Calculations on Ir substituting for Al (IrAl) in aluminum nitride (charge -1, spin 3/2, about C3v symmetry, nucleus: N with 4 Al at 1.89 to 1.90 Å, 3.23 Å from the atom with the most spin) with r2SCAN on HSE06 geometries yield a ¹⁴N nuclear quadrupole coupling constant of -0.06 MHz and an integrated spin magnetization in the atom's Voronoi volume of 0.024 electrons.

Calculations on the vacancy–Sn complex (VGa–SnGa) in gallium(III) nitride (charge +1, spin 3/2, about Cs symmetry, nucleus: N with 3 Ga at 1.93 to 1.95 Å, 3.63 Å from the atom with the most spin) with r2SCAN on HSE06 geometries (remark: the ground state is unsure) yield a ¹⁴N nuclear quadrupole coupling constant of 3.82 MHz and an integrated spin magnetization in the atom's Voronoi volume of 0.808 electrons.

With r2SCAN on HSE06 geometries, we obtain for the N–N complex (NO–NO) in cubic yttrium(III) oxide (Ia-3, no. 206) (charge +2, spin 1, about C2 symmetry, nucleus: N with 1 N at 1.27 Å and 3 Y at 2.36 to 2.58 Å, part of the defect and with the most spin, mean of 2 alike) a ¹⁴N nuclear quadrupole coupling constant of 0.90 MHz and an integrated spin magnetization in the atom's Voronoi volume of 0.847 electrons.

Calculations on the Mg–C complex (MgB–CN) in boron nitride (F-43m, no. 216) (charge -1, spin 1/2, about C3v symmetry, nucleus: N with 4 B at 1.55 to 1.58 Å, 2.6 Å from the atom with the most spin, mean of 6 alike) with r2SCAN on HSE06 geometries (remark: the sign means little, as η is near 1) yield a ¹⁴N nuclear quadrupole coupling constant of 0.19 MHz.